Computed values

LDA on r²SCAN+rVV10 geometries gives the 180° domain wall on the (110) plane in tetragonal PbTiO3 (with a and b clamped to SrTiO3) (remark: not checked against measurements) a domain wall energy of 166.9 mJ/m².
LAK on r²SCAN geometries predicts that an In atom (bonded to 5 O; 3.49 Å from the defect) at an O vacancy holding one H (charge -1; as H on metal; the missing O was bonded to 3 In; nearest metals In at 2.1 Å, In at 2.1 Å, In at 2.3 Å, In at 3.5 Å and Zn at 3.5 Å) in amorphous indium zinc oxide with an atomic In:Zn ratio of 1:5 (remark: such values missed their lab check, which had only other elements; a learned potential made the glass; it may ionize in a larger cell; metals trap two of the electrons, and in HSE06 such forms are almost never as stable as charge +1) has a ¹¹⁵In nuclear quadrupole coupling constant (C_Q) of 305 MHz.
B2GP-PLYP-D3(BJ)//ωB97X-D3(BJ) gives the gas-phase ion-pair formation e⁻ + InHI → InI⁺ + H⁻ + e⁻ (remark: not checked against measurements) a thermochemical onset at 0 K of 8.95 eV.
RPBE on rescaled r²SCAN geometries gives a freestanding 1.35 nm (11-20) film of elemental ruthenium (P63/mmc) (10-layer slab) (remark: functionals differ widely on its moments) a Fermi-level DOS per atom of 1.06 states/(eV atom).
LAK on r²SCAN geometries predicts that an O atom (bonded to 4 In; to 3 In without the defect; 2.67 Å from the defect) at interstitial H (charge -1; as H on metal; nearest metals In at 2.0 Å, In at 2.0 Å, In at 2.6 Å, In at 2.8 Å and In at 3.4 Å) in glassy In2O3 (remark: such values missed their lab check; a learned potential made the glass; usually not the lowest form at this charge) has an oxygen-17 quadrupolar coupling C_Q of 1.81 MHz.
r²SCAN-D4//ωB97X-D3(BJ) predicts that the gas-phase dissociation Ti(OEt)4 → Ti(OEt)3 + OEt (remark: not checked against measurements; a structure keeps a stray imaginary mode) has a BDE at 0 K of 4.06 eV.
PBEsol on r²SCAN+rVV10 geometries predicts that an isolated slab with 3 metal-atom layers built from bulk P21/c HfO2 in the (001) orientation (clean slab) (remark: not checked against measurements; it may have no barrier to the lower form; only metastable) has a surface energy γ (mean of both faces) of 1.89 J m⁻², an energy above the bulk monoclinic (P21/c) polymorph of 1035.2 meV per cation and a size of the vacuum-level shift from one face to the other of 0.25 eV.
r²SCAN + T-matrix and Boltzmann transport gives the hydrogen interstitial in cubic aluminium arsenide (defect charge -1, carrier-phonon scattering not included) (remark: this method missed its lab check on dopants that give free carriers; the defect's scattering is probably a little low) a lattice thermal conductivity κ_L (300 K, 1e17 defects/cm³) of 100 W/(m K), a lattice thermal conductivity κ_L (300 K, 1e18 defects/cm³) of 98.3 W/(m K), a κ_lat(300 K) at a defect concentration of 1×10¹⁹ cm⁻³ of 83.3 W/(m K), a lattice thermal conductivity (LTC) with 1 × 10^20 defects/cm^3 at T = 300 K of 44.5 W/(m K) and a κ_L at 300 K with 1 × 10²¹ defects/cm³ of 17.8 W/(m K).
r²SCAN on r²SCAN+rVV10 geometries predicts that one CO molecule in Si4O5N2 with an amorphous structure (remark: not checked against measurements; a learned potential made the glass; for the intact gas, which may also react with the glass; in some cells a lower site may be missing) has a median percolation barrier for diffusion through 5 glass cells, each measured from its deepest site of 1.89 eV.
LAK on r²SCAN geometries predicts that an O atom (bonded to 3 In and 1 Zn; 3.28 Å from the defect) at an O vacancy (charge 0; the missing O was bonded to 1 Ga and 2 Zn; nearest metals Ga at 1.6 Å, Zn at 1.7 Å, Zn at 1.8 Å, In at 3.0 Å and Ga at 3.4 Å) in amorphous 5:1:3 indium-gallium-zinc oxide (remark: such values missed their lab check; a learned potential made the glass) has an oxygen-17 quadrupolar coupling C_Q of 2.48 MHz.
r²SCAN+rVV10 gives tBuNH2 adsorbed on α-cristobalite SiO2(101) with 4.9 single silanols per nm² (adsorbed as the whole molecule, 0.61 per square nanometre) a net QTAIM charge of the adsorbate of 0.12 e and an adsorption-induced vacuum level shift of -0.44 eV.
r²SCAN+rVV10 on r²SCAN geometries predicts that an Ba atom inserted into amorphous Al2O3 (E_F = E_g/2 above the VBM) (remark: not checked against measurements; a learned potential made the glass) has a minimum-energy charge state q of 2 e.
r²SCAN with HSE06 band edges gives the fluorine interstitial in IGZO (R3m) (using elemental reference phases for the atomic chemical potentials) (remark: a lower state may be missing; not checked against measurements) an energy of defect formation with the Fermi level at the gap centre of -0.03 eV and a q minimizing the formation energy E_f(q) at E_F = E_g/2 above the VBM of -1 e.
rev-vdW-DF2 on r²SCAN+rVV10 geometries predicts that the reaction Si-Si + H2 → Si-H + H-Si of one molecule with one Si-Si bond in a-SiC:H with 42 at.% H (modeled as Si40C44H60) (reaction at one typical bond 2.28 Å long, with 2 C and 2 Si around the attacked silicon and 3 C and 1 Si around the outgoing one, whose remaining bonds lie 103°, 112° and 117° from the reacting bond) (remark: barely checked against measurements; the glass is a bond-switching model; other bonds change too; probably about 0.2 eV too low, to judge by coupled cluster on molecules; leaves out any barrier to the bond's final parting) has a transition state energy E_TS (referenced to the free gas and pristine glass) of 2.55 eV and an E_TS − E(lowest state of the molecule beside the bond) of 2.39 eV.
ωB97M-V/SMD//B3LYP-D4 predicts that the aqueous cleavage of the Si-N bond of Si(OH)3-NH2 (a cluster model of silicon nitride) by water (helped by ethylenediamine) (3 further explicit waters, etchant at 1 mol/L, associative path) (remark: this method missed its lab check) has a relative electronic energy of the pre-reactive complex (separated reactants set to zero) of -56.7 kJ mol⁻¹, a ΔE_el(separated reactants → TS1, Si–O formation + H transfer) of -21.3 kJ mol⁻¹, a ΔE_el (separated reactants → INT1 adduct) of -62.7 kJ mol⁻¹, an electronic energy change from the isolated reactants to transition state 2 (hydrogen transfer) of -60.6 kJ mol⁻¹, an E_el(INT2, adduct) − E_el(separated reactants) of -84.7 kJ mol⁻¹ and an electronic energy of the third transition state (Si–N bond breaking) with respect to the separated reactants of -62.9 kJ mol⁻¹.
HSE06 (relaxed in HSE06) + transition-state theory with r²SCAN prefactors predicts that O-site vacancy in 1:2 In:Zn amorphous oxide (cation atomic ratio) (structure 6, 156 atoms per cell) (remark: a learned potential made the glass; not checked against measurements; the highest saddle's energy is only estimated) has a log10 defect diffusivity (cm²/s), 400 °C, E_F at conduction band minimum, trapping at q = 0 of -10.2.